At the DFT (r2SCAN) level, orthorhombic HfFeSi in Pnma (elements: metals) shows an energy of the cheapest swap of two unlike atoms of 2.83 eV.
At the r²SCAN+rVV10 level, the (110) surface of In23MoAs7Te24Se in Cm shows a surface energy of 0.42 J/m².
At the DFT (r2SCAN) level, cubic ScZn in Pm-3m shows a net moment of 0.00 μB per atom.
At the DFT (r2SCAN) level, rhombohedral Ni4Ga3Si in R3 shows a density of 8.22 g/cm³, an energy above competing phases of 36 meV/atom, a cohesive energy of 4.40 eV/atom and a states at Fermi level of 0.24 per eV per atom.
At the r²SCANh level, trigonal GaHfSe3 in P-3m1 shows a calculated least direct gap of 2.10 eV, a calculated band gap with spin-orbit coupling of 1.18 eV, a density of 6.16 g/cm³ and an energy above competing phases of 2 meV/atom.
At the r²SCAN+rVV10 level, a (11-20) slab of rhombohedral HgZnSeS in R3m shows a surface energy of 0.44 J/m².
According to r²SCAN+rVV10, a (10-10) slab of trigonal Ga38As33 in P31m has a surface energy of 0.79 J/m².
According to DFT-PBEsol, Zr5Pb3O in P63/mcm has a density of 10.10 g/cm³, an energy above competing phases of 27 meV/atom and a states at Fermi level of 0.51 per eV per atom.
According to DFT (r2SCAN), hexagonal Rh3GaSb in P-6m2 has a net moment of 0.00 μB per atom.
At the hybrid DFT (HSE06) level, monoclinic ZnNiP2S6 in P2/m shows a calculated least direct gap of 2.87 eV.
According to DFT (r2SCAN), HfAs2O7 in P212121 has a density of 4.47 g/cm³, an energy above competing phases of 32 meV/atom and a cohesive energy of 5.24 eV/atom.
According to DFT-PBEsol, a (110) slab of cubic VMo in Pm-3m has a work function of 4.70 eV.